Relaxed structures from a DFT study of interstitial H near the interface of HfO2 on GaN(0001)

They can include metastable forms and reference structures, such as a clean host or a free molecule. Learned potentials proposed many of the starting structures, and made any amorphous part.

A periodic cell (Ga75H5Hf36N75O73, charge +1), relaxed in r2SCAN:
264
Lattice="11.4785 0 0 -0.4415 11.47 0 0.3635 -0.1144 23.3649" pbc="T T T"
N 6.72 0.418 0.074
N 8.947 2.602 0.065
N 5.779 3.375 0.069
N 2.564 3.975 0.108
N 10.98 4.726 0.133
N 4.896 6.376 0.108
N 1.837 7.025 0.131
N 10.253 7.873 0.093
N 0.998 10.252 0.105
N 0.571 1.588 0.164
N 7.003 8.634 0.2
N 4.168 9.343 0.209
N 8.014 5.635 0.26
N 9.33 10.926 0.319
N 3.67 0.975 0.359
Ga 4.371 4.565 0.712
Ga 0.559 8.429 0.696
Ga 8.818 9.077 0.715
Ga 8.485 0.845 0.774
Ga 10.732 2.912 0.8
Ga 7.548 3.787 0.771
Ga 1.261 5.264 0.793
Ga 9.839 6.107 0.817
Ga 5.844 10.078 0.835
Ga 2.801 10.592 0.756
Ga 5.395 1.623 0.864
Ga 2.247 2.198 0.886
Ga 6.635 6.857 0.935
Ga 3.557 7.601 0.88
Ga -0.337 11.386 0.977
N 8.471 0.761 2.744
N 7.579 3.813 2.747
N 4.447 4.569 2.712
N 0.516 8.39 2.703
N 8.885 9.133 2.719
N 5.383 1.538 2.797
N 2.27 2.253 2.823
N 10.68 3.001 2.776
N 1.359 5.315 2.759
N 9.78 6.099 2.774
N 6.67 6.852 2.842
N 3.581 7.616 2.812
N 5.831 9.973 2.791
N 2.732 10.664 2.752
N -0.373 11.414 2.875
Ga 6.716 0.271 3.419
Ga 3.612 0.976 3.397
Ga 8.905 2.533 3.399
Ga 5.801 3.331 3.385
Ga 2.699 4.053 3.39
Ga 11.085 4.797 3.401
Ga 8.024 5.585 3.421
Ga 4.893 6.327 3.414
Ga 1.799 7.102 3.39
Ga 10.226 7.892 3.373
Ga 7.134 8.662 3.403
Ga 4.062 9.417 3.389
Ga 0.984 10.139 3.413
Ga 9.31 10.91 3.402
Ga 0.505 1.747 3.453
N 5.81 3.305 5.345
N 6.707 0.235 5.365
N 3.606 0.985 5.353
N 0.5 1.758 5.398
N 8.903 2.523 5.369
N 2.711 4.056 5.356
N 11.093 4.812 5.372
N 8.019 5.588 5.379
N 4.919 6.344 5.366
N 1.817 7.107 5.366
N 10.217 7.881 5.352
N 7.135 8.643 5.366
N 4.052 9.404 5.352
N 0.955 10.158 5.373
N 9.327 10.921 5.362
Ga 8.466 0.734 6.006
Ga 5.377 1.507 5.961
Ga 2.279 2.261 5.974
Ga 10.661 3.037 6.024
Ga 7.578 3.8 5.989
Ga 4.479 4.564 5.981
Ga 1.38 5.316 5.987
Ga 9.785 6.101 6.006
Ga 6.685 6.864 5.999
Ga 3.597 7.625 5.965
Ga 0.491 8.384 5.997
Ga 8.893 9.147 6.015
Ga 5.814 9.918 5.989
Ga 2.725 10.671 5.982
Ga 11.094 11.434 5.988
N 11.533 -0.022 7.948
N 5.387 1.488 7.906
N 2.281 2.261 7.926
N 7.588 3.794 7.947
N 4.489 4.561 7.931
N 3.606 7.623 7.942
N 5.804 9.907 7.946
N 2.715 10.667 7.936
N 8.468 0.718 7.964
N 10.673 3.044 8.007
N 1.389 5.322 7.972
N 9.786 6.098 7.984
N 6.68 6.866 7.969
N 0.489 8.381 7.973
N 8.894 9.151 7.983
Ga 3.624 0.991 8.525
Ga 5.81 3.266 8.53
Ga 2.735 4.033 8.547
Ga 1.851 7.122 8.482
Ga 6.693 0.212 8.579
Ga 0.533 1.745 8.588
Ga 8.892 2.498 8.578
Ga 11.101 4.834 8.634
Ga 8.007 5.587 8.581
Ga 4.913 6.337 8.581
Ga 10.194 7.881 8.643
Ga 7.124 8.657 8.626
Ga 4.046 9.409 8.577
Ga 0.94 10.185 8.556
Ga 9.351 10.926 8.639
H 0.719 6.757 10.317
N 6.693 0.186 10.53
N 3.655 0.979 10.45
N 5.817 3.245 10.459
N 2.79 3.986 10.491
N 7.975 5.583 10.536
N 3.999 9.384 10.538
N 0.927 10.236 10.499
N 0.56 1.772 10.565
N 8.889 2.473 10.551
N 4.846 6.334 10.556
N 1.67 7.067 10.565
N 10.188 7.877 10.621
N 7.099 8.669 10.583
N 9.368 10.929 10.611
N 11.122 4.861 10.68
Ga 2.378 2.212 11.132
Ga 10.658 3.02 11.08
Ga 7.548 3.773 11.052
Ga 6.659 6.886 11.143
Ga 2.708 10.711 11.093
Ga 8.429 0.663 11.181
Ga 5.399 1.482 11.159
Ga 4.538 4.5 11.152
Ga 3.61 7.647 11.215
Ga 0.385 8.589 11.21
Ga 11.556 0.013 11.268
Ga 1.496 5.105 11.258
Ga 9.68 6.115 11.334
Ga 5.758 9.932 11.272
Ga 8.846 9.161 11.351
O 10.595 2.809 12.933
O 7.517 3.668 12.914
H 8.845 9.232 12.901
O 2.5 10.996 12.873
O 5.358 1.28 12.959
O 2.503 2.334 13.012
O 4.825 4.236 12.975
O 2.114 5.251 12.996
O 6.391 6.901 12.976
O 3.362 7.842 13.048
O 0.603 8.632 13.037
O 0.323 0.09 13.134
O 8.296 0.613 13.103
O 9.206 6.229 13.098
O 5.604 9.913 13.122
Hf 8.813 2.469 13.921
Hf 1.529 7.037 13.921
Hf 0.703 1.946 13.996
Hf 6.506 5.116 14.094
Hf 3.912 0.826 14.16
Hf 5.136 8.056 14.194
Hf 3.448 4.368 14.444
Hf 1.223 10.211 14.377
O 4.739 6.063 14.634
O 11.439 5.965 14.667
Hf 6.886 11.092 14.657
Hf 9.436 6.194 15.042
O 6.814 9.004 14.967
O 8.886 4.121 15.063
O 1.861 0.804 15.169
O 1.515 3.423 15.187
O 3.08 10.457 15.181
O 10.45 1.865 15.376
O 2.431 5.938 15.443
O 5.562 0.396 15.542
O 7.745 1.702 15.528
O 3.98 2.516 15.475
O 1.457 8.285 15.49
O 7.437 6.348 15.595
O 5.983 4.104 15.749
O 11.312 10.157 15.82
O 8.545 10.721 15.866
O 4.289 8.394 16.116
O 9.692 7.938 16.244
Hf 0.709 4.936 16.329
Hf 10.702 0.185 16.683
Hf 5.991 2.227 16.704
Hf 7.821 8.828 16.661
O 10.002 5.246 16.849
Hf 9.356 3.145 16.921
Hf 4.201 10.407 16.864
Hf 2.978 7.15 17.023
Hf 2.508 2.204 17.065
O 6.247 10.179 17.117
Hf -0.009 8.596 17.217
O 2.446 4.345 17.346
O 4.641 5.863 17.309
Hf 6.66 5.476 17.428
O 0.722 6.588 17.512
O 0.836 1.184 17.563
O 7.511 3.468 17.573
O 11.404 3.58 17.591
O 3.543 0.515 17.719
O 6.867 7.516 17.921
O 2.043 8.912 17.882
O 9.783 1.442 18.043
O 4.426 2.832 18.113
O 10.631 10.22 18.206
O 6.109 0.913 18.336
O 8.203 9.573 18.662
Hf 3.821 4.733 18.809
O 8.431 5.829 18.785
O 4.436 9.826 18.842
Hf 10.407 5.647 18.856
O 3.07 6.727 19.077
O 10.463 7.679 19.11
Hf 11.519 2.265 19.196
Hf 6.388 10.572 19.158
O 2.12 2.729 19.313
O 5.861 4.866 19.255
Hf 4.322 1.152 19.635
O 10.06 3.737 19.609
Hf 7.91 7.595 19.721
Hf 2.859 8.944 19.729
Hf 9.644 10.487 19.959
O 11.399 0.575 20.325
O 8.359 0.175 20.424
O 6.444 8.932 20.445
O 2.364 10.741 20.364
O 5.714 0.062 20.738
O 5.546 2.512 20.691
O 1.356 5.131 20.716
O 1.356 7.909 20.849
O 3.894 4.702 20.96
O 10.057 5.915 21.049
O 9.043 8.748 21
O 4.004 7.926 21.125
Hf 6.147 4.417 21.171
O 6.896 6.464 21.174
O 11.171 9.874 21.244
O 2.953 1.508 21.328
O 11.656 2.871 21.279
O 7.928 3.429 21.259
Hf 10.847 7.843 21.302
Hf 2.124 3.357 21.439
Hf 2.635 6.445 21.419
Hf 7.093 1.344 21.495
Hf 1.443 -0.045 21.621
Hf 9.976 3.939 21.655
Hf 5.782 8.03 22.062
H 8.271 5.763 22.634
H 3.99 0.965 22.705
H 9.798 10.813 22.673

A periodic cell (Ga75H5Hf36N75O73, charge +1), relaxed in r2SCAN:
264
Lattice="11.4785 0 0 -0.4415 11.47 0 0.3635 -0.1144 23.3649" pbc="T T T"
N 6.712 0.41 0.072
N 8.943 2.595 0.063
N 5.774 3.359 0.063
N 2.559 3.968 0.11
N 10.976 4.721 0.138
N 4.894 6.364 0.1
N 1.832 7.016 0.127
N 10.246 7.867 0.098
N 0.994 10.246 0.103
N 0.559 1.578 0.17
N 6.995 8.628 0.204
N 4.164 9.337 0.211
N 8.01 5.632 0.262
N 9.323 10.915 0.315
N 3.667 0.962 0.357
Ga 4.368 4.556 0.703
Ga 0.557 8.423 0.687
Ga 8.809 9.07 0.712
Ga 8.478 0.834 0.761
Ga 10.725 2.906 0.793
Ga 7.542 3.779 0.757
Ga 1.258 5.258 0.789
Ga 9.835 6.102 0.818
Ga 5.837 10.072 0.837
Ga 2.795 10.582 0.757
Ga 5.389 1.612 0.864
Ga 2.243 2.187 0.872
Ga 6.624 6.852 0.931
Ga 3.555 7.591 0.869
Ga -0.345 11.369 0.973
N 8.462 0.745 2.734
N 7.567 3.804 2.733
N 4.444 4.562 2.705
N 0.511 8.382 2.693
N 8.875 9.125 2.716
N 5.376 1.527 2.797
N 2.269 2.239 2.811
N 10.673 2.991 2.785
N 1.353 5.305 2.766
N 9.774 6.089 2.785
N 6.657 6.846 2.838
N 3.577 7.607 2.802
N 5.823 9.962 2.794
N 2.726 10.652 2.754
N -0.38 11.395 2.871
Ga 6.708 0.259 3.417
Ga 3.607 0.961 3.396
Ga 0.509 1.723 3.429
Ga 8.885 2.518 3.374
Ga 5.792 3.321 3.381
Ga 2.701 4.037 3.372
Ga 11.08 4.787 3.398
Ga 8.004 5.574 3.403
Ga 4.882 6.321 3.417
Ga 1.797 7.103 3.375
Ga 10.223 7.894 3.359
Ga 7.126 8.653 3.404
Ga 4.055 9.403 3.393
Ga 0.98 10.124 3.416
Ga 9.302 10.9 3.399
N 8.872 2.502 5.343
N 5.803 3.295 5.341
N 2.719 4.035 5.336
N 1.815 7.114 5.345
N 10.215 7.89 5.338
N 6.695 0.222 5.363
N 3.599 0.971 5.353
N 0.51 1.722 5.373
N 11.088 4.8 5.424
N 7.989 5.577 5.36
N 4.901 6.339 5.37
N 7.13 8.633 5.368
N 4.044 9.389 5.356
N 0.951 10.134 5.376
N 9.32 10.913 5.36
Ga 10.638 2.954 5.934
Ga 1.437 5.33 5.93
Ga 9.731 6.134 5.935
Ga 8.45 0.713 6.005
Ga 5.369 1.496 5.962
Ga 2.278 2.249 5.973
Ga 7.565 3.789 5.986
Ga 4.479 4.555 5.986
Ga 6.663 6.86 6.006
Ga 3.582 7.62 5.998
Ga 0.49 8.365 6.022
Ga 8.885 9.143 6.024
Ga 5.803 9.907 5.993
Ga 2.718 10.656 5.99
Ga 11.093 11.405 5.99
N 5.38 1.484 7.905
N 2.273 2.258 7.923
N 10.653 2.972 7.94
N 7.58 3.789 7.944
N 4.478 4.557 7.932
N 1.41 5.319 7.939
N 9.753 6.1 7.944
N 5.796 9.899 7.944
N 2.706 10.654 7.939
N 11.091 11.428 7.947
N 8.462 0.705 7.96
Ga 11.092 4.786 8.038
N 6.671 6.858 7.972
N 3.565 7.608 7.964
N 0.475 8.351 7.992
N 8.896 9.133 7.99
Ga 3.616 0.977 8.527
Ga 5.795 3.263 8.537
Ga 6.684 0.204 8.583
Ga 0.537 1.717 8.591
Ga 8.871 2.483 8.576
Ga 2.733 4.023 8.571
Ga 7.988 5.577 8.598
Ga 4.894 6.339 8.597
Ga 1.814 7.106 8.634
Ga 7.118 8.655 8.632
Ga 4.039 9.395 8.594
Ga 0.934 10.159 8.575
Ga 9.348 10.915 8.646
Ga 10.19 7.864 8.68
H 11.112 5.254 10.082
N 3.636 0.983 10.446
N 6.701 0.208 10.527
N 8.9 2.49 10.536
N 5.804 3.253 10.463
N 2.767 4.02 10.511
N 4.03 9.41 10.548
N 0.918 10.175 10.511
N 0.549 1.765 10.555
N 7.971 5.588 10.55
N 4.861 6.345 10.559
N 1.792 7.091 10.619
N 7.109 8.686 10.581
N 9.371 10.936 10.613
N 10.165 7.848 10.655
N 11.113 4.909 11.045
Ga 2.365 2.234 11.122
Ga 10.663 3.003 11.107
Ga 7.54 3.771 11.053
Ga 6.635 6.908 11.129
Ga 2.698 10.699 11.088
Ga 8.436 0.675 11.185
Ga 5.384 1.485 11.152
Ga 4.537 4.525 11.176
Ga 3.568 7.659 11.205
Ga 0.458 8.43 11.164
Ga 11.573 -0.029 11.28
Ga 1.579 5.275 11.302
Ga 5.766 9.951 11.273
Ga 8.857 9.174 11.357
Ga 9.584 6.173 11.48
O 10.598 2.783 12.948
O 7.548 3.665 12.907
H 8.843 9.24 12.908
O 2.51 10.974 12.873
O 5.35 1.306 12.951
O 2.497 2.274 12.988
O 4.891 4.303 12.993
O 2.235 5.28 13.047
O 6.376 6.952 12.96
O 0.614 8.603 13.03
O 0.332 0.085 13.143
O 8.306 0.636 13.103
O 3.391 7.899 13.083
O 5.648 9.969 13.128
O 8.99 6.199 13.204
Hf 8.824 2.476 13.948
Hf 1.585 7.044 13.924
Hf 0.736 1.959 13.999
Hf 3.905 0.826 14.141
Hf 6.637 5.193 14.067
Hf 5.134 8.1 14.195
Hf 1.222 10.196 14.361
Hf 3.627 4.442 14.547
O 11.448 5.967 14.643
Hf 6.893 11.099 14.647
O 4.829 6.137 14.679
O 6.826 9.021 14.972
O 8.851 4.144 15.082
Hf 9.473 6.216 15.117
O 1.862 0.805 15.18
O 1.559 3.423 15.193
O 3.079 10.466 15.184
O 10.447 1.893 15.399
O 5.571 0.4 15.525
O 7.748 1.712 15.545
O 4.005 2.5 15.489
O 2.467 5.961 15.476
O 1.466 8.287 15.51
O 5.929 4.131 15.672
O 7.469 6.381 15.651
O 11.32 10.163 15.824
O 8.555 10.726 15.872
O 4.293 8.426 16.143
Hf 0.738 4.932 16.317
O 9.7 7.952 16.279
Hf 10.705 0.193 16.676
Hf 5.977 2.246 16.673
Hf 7.812 8.838 16.671
Hf 9.349 3.152 16.941
O 10.022 5.231 16.864
Hf 4.21 10.441 16.861
Hf 2.499 2.208 17.045
Hf 2.978 7.194 17.038
O 6.257 10.194 17.124
Hf 0.003 8.619 17.231
O 4.624 5.863 17.307
O 2.452 4.34 17.351
Hf 6.641 5.504 17.426
O 7.479 3.506 17.542
O 0.708 6.587 17.518
O 0.839 1.178 17.573
O 11.435 3.572 17.578
O 3.534 0.528 17.719
O 6.841 7.536 17.944
O 2.021 8.927 17.912
O 9.783 1.451 18.052
O 4.434 2.853 18.105
O 10.624 10.237 18.211
O 6.084 0.918 18.315
O 8.199 9.582 18.672
Hf 3.813 4.741 18.812
O 8.45 5.86 18.772
O 4.434 9.834 18.839
Hf 10.434 5.672 18.86
O 3.072 6.744 19.088
O 10.473 7.699 19.129
Hf 11.527 2.271 19.188
Hf 6.38 10.588 19.16
O 2.146 2.72 19.319
O 5.855 4.896 19.263
Hf 4.312 1.187 19.616
O 10.061 3.748 19.588
Hf 7.909 7.609 19.721
Hf 2.862 8.971 19.743
Hf 9.637 10.504 19.961
O 11.394 0.59 20.33
O 8.348 0.196 20.424
O 2.355 10.762 20.366
O 6.439 8.952 20.454
O 5.7 0.087 20.73
O 5.545 2.536 20.678
O 1.356 5.136 20.677
O 1.349 7.927 20.856
O 3.889 4.712 20.968
O 9.036 8.764 21.008
O 10.07 5.919 21.052
O 3.997 7.938 21.135
Hf 6.141 4.437 21.17
O 6.903 6.477 21.176
O 2.949 1.519 21.349
O 11.659 2.885 21.274
O 7.927 3.447 21.259
Hf 10.841 7.861 21.304
O 11.161 9.89 21.252
Hf 2.13 3.366 21.429
Hf 2.624 6.456 21.4
Hf 7.077 1.358 21.495
Hf 1.435 -0.028 21.624
Hf 9.971 3.944 21.637
Hf 5.782 8.036 22.058
H 8.273 5.764 22.638
H 3.991 0.948 22.703
H 9.797 10.795 22.67

A periodic cell (Ga75H5Hf36N75O73, charge -1), relaxed in r2SCAN:
264
Lattice="11.4785 0 0 -0.4415 11.47 0 0.3635 -0.1144 23.3649" pbc="T T T"
N 6.718 0.42 0.077
N 8.947 2.601 0.061
N 5.779 3.371 0.065
N 2.566 3.975 0.099
N 10.976 4.727 0.128
N 4.894 6.378 0.093
N 1.833 7.028 0.116
N 10.248 7.877 0.087
N 0.997 10.256 0.101
N 0.568 1.588 0.161
N 6.998 8.638 0.195
N 4.167 9.347 0.198
N 8.008 5.638 0.257
N 9.326 10.929 0.316
N 3.67 0.977 0.357
Ga 4.373 4.567 0.71
Ga 0.555 8.432 0.694
Ga 8.813 9.082 0.718
Ga 8.482 0.847 0.782
Ga 10.73 2.913 0.803
Ga 7.547 3.786 0.771
Ga 1.26 5.265 0.784
Ga 9.834 6.111 0.814
Ga 5.838 10.077 0.842
Ga 2.801 10.594 0.76
Ga 5.393 1.624 0.87
Ga 2.244 2.199 0.884
Ga 6.627 6.862 0.934
Ga 3.555 7.605 0.871
Ga -0.341 11.389 0.978
N 8.468 0.765 2.748
N 7.575 3.811 2.739
N 4.447 4.576 2.703
N 1.357 5.319 2.742
N 0.512 8.399 2.689
N 8.877 9.14 2.712
N 2.733 10.667 2.747
N 5.379 1.54 2.798
N 2.265 2.253 2.815
N 10.675 3.004 2.769
N 9.772 6.104 2.762
N 6.657 6.861 2.835
N 3.576 7.622 2.797
N 5.824 9.976 2.795
N -0.38 11.422 2.871
Ga 6.712 0.273 3.432
Ga 3.608 0.979 3.405
Ga 8.905 2.538 3.413
Ga 5.796 3.336 3.392
Ga 2.698 4.056 3.386
Ga 11.082 4.804 3.399
Ga 8.01 5.589 3.413
Ga 4.881 6.337 3.428
Ga 1.795 7.108 3.387
Ga 10.221 7.899 3.372
Ga 7.131 8.666 3.417
Ga 4.054 9.414 3.409
Ga 0.981 10.149 3.413
Ga 9.308 10.912 3.417
Ga 0.499 1.755 3.464
N 5.804 3.309 5.342
N 2.715 4.056 5.332
N 11.087 4.825 5.35
N 1.805 7.117 5.338
N 10.212 7.891 5.329
N 6.705 0.238 5.373
N 3.604 0.99 5.352
N 0.492 1.776 5.402
N 8.906 2.532 5.375
N 7.987 5.591 5.351
N 4.896 6.359 5.372
N 7.134 8.649 5.371
N 4.043 9.399 5.365
N 0.955 10.182 5.355
N 9.325 10.925 5.369
Ga 11.535 -0.022 6.003
Ga 8.468 0.741 6.024
Ga 5.372 1.512 5.971
Ga 2.277 2.272 5.982
Ga 7.573 3.807 5.995
Ga 4.472 4.573 5.99
Ga 1.383 5.326 5.982
Ga 9.759 6.108 5.983
Ga 6.667 6.871 6.011
Ga 3.557 7.625 6.026
Ga 0.491 8.4 5.995
Ga 8.9 9.143 6.047
Ga 5.807 9.917 6.01
Ga 2.721 10.676 5.998
Ga 10.663 3.069 6.061
N 5.385 1.492 7.911
N 2.285 2.259 7.927
N 7.574 3.788 7.945
N 4.499 4.567 7.933
N 1.435 5.285 7.906
N 9.682 6.095 7.903
N 0.49 8.466 7.915
N 2.725 10.685 7.945
N 11.529 0.015 7.956
N 8.472 0.727 7.976
N 10.678 3.104 8.032
N 6.64 6.882 7.971
N 3.524 7.619 7.986
N 8.911 9.137 8.003
N 5.799 9.907 7.958
Ga 3.621 0.999 8.539
Ga 5.806 3.271 8.535
Ga 2.736 4.041 8.536
Ga 6.693 0.215 8.586
Ga 0.521 1.786 8.599
Ga 8.909 2.521 8.584
Ga 7.969 5.595 8.568
Ga 4.868 6.365 8.598
Ga 1.692 7.093 8.648
Ga 7.138 8.66 8.64
Ga 4.029 9.393 8.599
Ga 0.938 10.209 8.556
Ga 9.358 10.915 8.648
Ga 11.116 4.994 8.685
Ga 10.259 7.812 8.683
H 0.042 6.608 9.309
N 6.694 0.208 10.536
N 3.639 1.01 10.467
N 5.808 3.26 10.463
N 2.756 4.045 10.486
N 7.977 5.592 10.531
N 0.928 10.191 10.503
N 0.564 1.759 10.582
N 8.883 2.484 10.56
N 4.88 6.36 10.572
N 7.102 8.688 10.599
N 4.029 9.426 10.561
N 9.37 10.944 10.62
N 1.831 7.132 10.683
N 10.136 7.92 10.685
N 11.087 4.82 10.752
Ga 7.546 3.79 11.047
Ga 2.366 2.274 11.126
Ga 10.664 3.011 11.092
Ga 4.52 4.535 11.123
Ga 6.669 6.899 11.138
Ga 0.45 8.44 11.139
Ga 2.697 10.718 11.082
Ga 8.435 0.679 11.167
Ga 5.391 1.498 11.16
Ga 1.454 5.284 11.161
Ga 3.582 7.668 11.215
Ga 11.577 -0.025 11.258
Ga 9.698 6.124 11.324
Ga 5.764 9.949 11.274
Ga 8.848 9.185 11.39
O 10.585 2.764 12.949
O 7.511 3.672 12.921
H 8.757 9.332 12.938
O 2.507 11.025 12.872
O 5.369 1.293 12.967
O 2.513 2.38 13.028
O 4.823 4.238 12.954
O 2.094 5.257 12.975
O 6.405 6.909 12.988
O 0.621 8.643 13.025
O 0.339 0.079 13.14
O 8.293 0.62 13.1
O 9.188 6.223 13.099
O 3.4 7.895 13.116
O 5.64 9.941 13.143
Hf 8.806 2.471 13.91
Hf 1.552 7.053 13.88
Hf 0.705 1.933 13.985
Hf 6.474 5.117 14.081
Hf 3.921 0.833 14.162
Hf 5.148 8.042 14.194
Hf 1.234 10.2 14.344
Hf 3.377 4.36 14.354
O 4.722 6.043 14.63
Hf 6.884 11.082 14.621
O 11.441 5.99 14.674
Hf 9.435 6.19 15.023
O 6.821 9.01 14.984
O 8.945 4.111 15.064
O 1.88 0.815 15.171
O 1.496 3.415 15.205
O 3.089 10.457 15.178
O 10.463 1.846 15.384
O 2.423 5.925 15.435
O 5.574 0.397 15.544
O 7.756 1.711 15.534
O 3.991 2.536 15.463
O 1.465 8.274 15.49
O 7.438 6.338 15.589
O 6.041 4.104 15.77
O -0.146 10.163 15.809
O 8.554 10.728 15.871
O 4.304 8.392 16.132
O 9.698 7.947 16.239
Hf 0.701 4.953 16.321
Hf 10.715 0.185 16.674
Hf 6.01 2.234 16.692
Hf 7.839 8.85 16.66
Hf 9.369 3.139 16.912
O 9.991 5.256 16.862
Hf 4.204 10.407 16.857
Hf 2.517 2.219 17.037
Hf 2.985 7.146 16.999
O 6.247 10.18 17.137
Hf -0.001 8.597 17.187
O 4.657 5.865 17.306
O 2.43 4.355 17.366
Hf 6.684 5.469 17.419
O 0.712 6.594 17.526
O 0.85 1.196 17.561
O 7.537 3.459 17.593
O 11.4 3.593 17.598
O 3.553 0.525 17.708
O 6.896 7.517 17.915
O 2.052 8.914 17.869
O 9.802 1.433 18.051
O 4.431 2.842 18.102
O 10.647 10.212 18.203
O 6.117 0.93 18.346
O 8.209 9.591 18.667
Hf 3.83 4.743 18.795
O 8.428 5.813 18.807
O 4.432 9.848 18.85
Hf 10.408 5.638 18.855
O 3.076 6.736 19.064
O 10.418 7.67 19.121
Hf 11.532 2.267 19.19
Hf 6.388 10.583 19.163
O 2.14 2.717 19.32
O 5.871 4.867 19.253
Hf 4.325 1.167 19.616
O 10.07 3.732 19.621
Hf 7.929 7.6 19.709
Hf 2.858 8.946 19.713
Hf 9.65 10.496 19.953
O 11.401 0.583 20.327
O 8.361 0.186 20.434
O 6.447 8.934 20.436
O 2.35 10.737 20.356
O 5.711 0.075 20.741
O 5.543 2.524 20.688
O 1.36 5.129 20.701
O 1.347 7.908 20.831
O 3.899 4.715 20.952
O 9.04 8.766 21.007
O 10.064 5.912 21.064
O 4.002 7.932 21.118
Hf 6.152 4.429 21.163
O 6.905 6.472 21.169
O 11.174 9.878 21.24
O 2.959 1.501 21.334
O 11.672 2.874 21.281
O 7.929 3.436 21.259
Hf 10.84 7.848 21.299
Hf 2.139 3.356 21.427
Hf 2.632 6.45 21.405
Hf 7.088 1.354 21.5
Hf 1.445 -0.042 21.622
Hf 9.985 3.937 21.66
Hf 5.785 8.034 22.053
H 8.265 5.763 22.631
H 3.991 0.966 22.704
H 9.789 10.82 22.67
